Simulation summary

PET-OMat-S (machine-learned potential) predicts that trigonal AuGeSb (P3m1) (remark: doubtful: it relaxed to a cell whose proportions differ from the given one's by over 8%) has an energy of formation of 0.05 eV per atom.
optB88-vdW gives rhombohedral Pb2Sn2S3Se (R3m) a calculated band gap of 0.33 eV.
DFT (r2SCAN) gives Ba2TlInSb2 (Cm) a bulk modulus of 30 GPa.
DFT (PBEsol) gives orthorhombic TiVGe (Ima2) a density of states within about 0.2 eV of the Fermi level of 0.804 states/eV per atom, a shear modulus (Hill average) of 103.8 GPa, a Young's modulus (Hill average) of 256.4 GPa, a Drude plasma energy (mean over directions) of 3.150 eV, a resistivity times mean free path, ρλ (mean over directions) of 14.20 10⁻¹⁶ Ω m² and a Poisson's ratio (Hill average) of 0.235.
DFT (PBEsol) gives MgGeN2 (R3m) (+1% uniaxial strain along [0001]) a volume of 12.1 Å³ per atom.
DFT (r2SCAN) gives Cu3YAl2O6 (C2/m) (remark: doubtful: the cell and its end members may not have kept one structure) an energy of mixing from CuAlO2 and CuYO2 in the R-3m structure of 87.53 meV/atom.
DFT (LDA) predicts that tetragonal KCuC2 (P4/mmm) has a lowest optical phonon at the zone centre (negative if imaginary) of 60.13 cm⁻¹.
DFT (LDA) gives tetragonal CaMg5N2Bi2 (I4/mmm) a volume of 17.3 Å³ per atom.
PET-OMat-S+D3(BJ) (machine-learned potential) gives rhombohedral Au3NbS3Te (R3m) an energy of formation of -0.28 eV per atom.
DFT (r2SCAN) gives trigonal MgZn2SeTe2 (P3m1) a lattice constant a of 4.288 Å, a lattice constant c of 10.57 Å, a density of 4.828 g/cm³, a mean distance to the nearest neighbour of 2.602 Å, a shortest distance from Te to its first shell of neighbours of 2.633 Å and a longest distance from Te to its first shell of neighbours of 2.718 Å.
PET-OMAD-S (machine-learned potential) predicts that tetragonal MgCd2Sn (P4/mmm) (remark: without LO-TO splitting) has a top optical phonon of 189 cm⁻¹.
DFT (PBEsol) gives orthorhombic CaZnGa2 (Cmcm) a resistivity at 300 K of 25.7 μΩ cm.